formula, symmetry, functional, result, experimental value
Co2VO4, R3m, r²SCAN, theoretical density 5.38 g/cc; cohesive energy Ec 5.40 eV/atom; electronic density of states at the Fermi level N(EF) 0.346 per eV per atom, -
CrRuF7, P-1, r2SCAN+U, theoretical density 4.36 g/cc; formation energy with respect to competing phases 55 meV/atom, -
EuTl3, P63/mmc, r²SCAN, theoretical density 10.20 g/cc; formation energy with respect to competing phases 94 meV/atom; cohesive energy Ec 2.36 eV/atom; electronic density of states at the Fermi level N(EF) 0.53 per eV per atom, -
Zr2Pd2In, P42/mnm, r²SCAN, theoretical density 8.80 g/cc; cohesive energy Ec 5.12 eV/atom; electronic density of states at the Fermi level N(EF) 0.58 per eV per atom, -
Ce3Si5P, P-62m, GGA-PBE, theoretical density 5.56 g/cc; formation energy with respect to competing phases 77 meV/atom; cohesive energy Ec 5.07 eV/atom; electronic density of states at the Fermi level N(EF) 1.24 per eV per atom, -
MgIn2S4 (magnesium indium sulfide), P3m1, r²SCAN, theoretical density 3.73 g/cc; formation energy with respect to competing phases 79 meV/atom; cohesive energy Ec 3.58 eV/atom, "MgIn2S4 (spinel, Fd-3m): density 4.132 g/cm³ (X-ray density)"
KLaPd2O4, P4/mmm, r²SCAN, theoretical density 6.42 g/cc; formation energy with respect to competing phases 55 meV/atom; cohesive energy Ec 4.79 eV/atom, -
AgAuTe4, P2/c, r²SCAN, theoretical density 7.66 g/cc; formation energy with respect to competing phases -27 meV/atom; cohesive energy Ec 2.64 eV/atom, density 8.1 g/cm³
NaPt4Si3, P4/mmm, r²SCAN, theoretical density 11.44 g/cc; formation energy with respect to competing phases 14 meV/atom; cohesive energy Ec 5.45 eV/atom; electronic density of states at the Fermi level N(EF) 0.30 per eV per atom, -
Rb2C2O4(CO3), P21, r²SCAN, theoretical density 2.52 g/cc; formation energy with respect to competing phases 25 meV/atom; cohesive energy Ec 5.29 eV/atom, -
GeI3, R-3, rev-vdW-DF2, theoretical density 4.49 g/cc; formation energy with respect to competing phases 33 meV/atom, -
Rb2V2O3S2, C2/m, r2SCAN+rVV10, theoretical density 3.72 g/cc; formation energy with respect to competing phases 110 meV/atom; cohesive energy Ec 4.90 eV/atom; electronic density of states at the Fermi level N(EF) 0.35 per eV per atom, -